Calculated properties

BEEF-vdW on rescaled rev-vdW-DF2 geometries gives the Si-terminated CoSi2(111) surface with one Si atom at 4.5 Å depth replaced by Cu (remark: the same calculation in rev-vdW-DF2 missed its lab check on pure metals; the thin clean slab is slightly more stable with its upper planes slid) a substitution energy of Cu for Si relative to bulk Cu and bulk Si of 1.24 eV and an energy of the impurity at this site relative to the same kind of site 6.1 Å deep (negative means more stable here) of -0.01 eV.

RPBE on rescaled rev-vdW-DF2 geometries predicts that the (111) face of palladium with one molybdenum atom incorporated substitutionally in its first atomic layer (remark: the same calculation in rev-vdW-DF2 missed its lab check on pure metals) has a substitution energy of Mo for Pd relative to bulk Mo and bulk Pd of -0.29 eV and an energy of the impurity at this site relative to the same kind of site 4.5 Å deep (negative means more stable here) of 0.83 eV.

RPBE on rescaled rev-vdW-DF2 geometries predicts that Mg in place of one Rh atom in the top plane of the Rh(110) surface (remark: the same calculation in rev-vdW-DF2 missed its lab check on pure metals) has a substitution energy of Mg for Rh relative to bulk Mg and bulk Rh of -1.61 eV and an energy of the impurity at this site relative to the same kind of site 5.2 Å deep (negative means more stable here) of -0.80 eV.

RPBE on rescaled rev-vdW-DF2 geometries predicts that a single carbon atom substituted into the tungsten lattice 2.2 Å beneath the (110) face (carbon relaxes away from the ideal site) (remark: the same calculation in rev-vdW-DF2 missed its lab check on pure metals) has an energy cost of replacing one tungsten atom by carbon, relative to gaseous CH4 less 2 H2 and to solid tungsten of 4.13 eV and an energy of the impurity at this site relative to the same kind of site 4.4 Å deep (negative means more stable here) of -0.36 eV.

rev-vdW-DF2 gives the (110) face of tantalum with one hafnium atom incorporated substitutionally in its first atomic layer (remark: this method missed its lab check on pure metals) a substitution energy of Hf for Ta relative to bulk Hf and bulk Ta of -0.26 eV and an energy of the impurity at this site relative to the same kind of site 4.6 Å deep (negative means more stable here) of -0.64 eV.

rev-vdW-DF2 gives F in place of one Mo atom 1.4 Å below the Mo(100) surface (F relaxes off the site) (remark: this method missed its lab check on pure metals; metastable, as a structure with a displaced host atom lies over 1 eV lower) an energy to replace one molybdenum atom with fluorine, referred to gaseous HF less half a molecule of H2 and to solid molybdenum of 3.35 eV and an energy of the impurity at this site relative to the same kind of site 4.6 Å deep (negative means more stable here) of -0.67 eV.

r²SCAN+rVV10 on rescaled rev-vdW-DF2 geometries gives Mg in place of one Al atom in the top plane of the Al(111) surface (remark: the same calculation in rev-vdW-DF2 missed its lab check on pure metals) a substitution energy of Mg for Al relative to bulk Mg and bulk Al of -0.17 eV and an energy of the impurity at this site relative to the same kind of site 4.7 Å deep (negative means more stable here) of -0.36 eV.

r²SCAN+rVV10 on rescaled rev-vdW-DF2 geometries gives substitutional N at the Si site 5.0 Å below the Si/Ti-terminated TiSi(210) surface (axes b < c < a) (remark: the same calculation in rev-vdW-DF2 missed its lab check on pure metals) a substitution energy of N for Si (N referenced to gas-phase NH3 minus 3/2 H2, Si to solid Si) of 1.54 eV.